DFT results

crystal	symmetry	system	theory	result
Nd2PdO4	I4/mmm	-	HSE06	maximum atom-resolved spin moment 2.817 Bohr magnetons
BiNi5O8	R-3m, rhombohedral	-	r2SCAN	maximum atom-resolved spin moment 1.670 Bohr magnetons
Mg2CoSi2O7	P-421m	-	r2SCAN	maximum atom-resolved spin moment 2.670 Bohr magnetons
FeScCl6	-	isolated sheet, strained +1% along both in-plane axes	rSCAN	maximum atom-resolved spin moment 3.955 Bohr magnetons
Mn2CuS4	Fd-3m, cubic	at 1.5 gigapascals	HSEsol	maximum atom-resolved spin moment 3.884 Bohr magnetons
GaFeCa3O6	R-3c, rhombohedral	-	r2SCAN	maximum atom-resolved spin moment 4.040 Bohr magnetons
CrLiK2F6	Fm-3m, cubic	-	PBE+U	maximum atom-resolved spin moment 2.900 Bohr magnetons
KGe3VO9	P-6c2, hexagonal	-	PBE+U	maximum atom-resolved spin moment 0.000 Bohr magnetons
VBiN2Br2	Amm2, orthorhombic	-	r²SCAN+rVV10	maximum atom-resolved spin moment 2.127 Bohr magnetons
Ta2Mn2O7	Fd-3m, cubic	ferromagnetic	r2SCAN	maximum atom-resolved spin moment 4.617 Bohr magnetons
MnCuMg14O16	P4/mmm, tetragonal	-	PBE	maximum atom-resolved spin moment 4.447 Bohr magnetons
Ru2VO6	C2/c, monoclinic	-	r2SCAN	maximum atom-resolved spin moment 1.260 Bohr magnetons
Fe2SrB2O6	I4/mcm, tetragonal	-	PBE+U	maximum atom-resolved spin moment 3.740 Bohr magnetons
Cr8Zn3FeO16	Pmm2, orthorhombic	-	r2SCAN	maximum atom-resolved spin moment 3.590 Bohr magnetons
Al4ZnMnTe8	C2, monoclinic	+1% isotropic strain within the (001) plane	PBEsol	maximum atom-resolved spin moment 4.103 Bohr magnetons; ΔE vs. the undeformed cell 0.963 meV per atom; mean in-plane normal stress in the tension-positive convention 0.505 GPa
NaVS2	C2/m	+4.5% biaxial strain in the (001) plane	PBEsol	maximum atom-resolved spin moment 1.669 Bohr magnetons; ΔE vs. the undeformed cell 22.57 meV per atom; mean in-plane normal stress in the tension-positive convention 4.328 GPa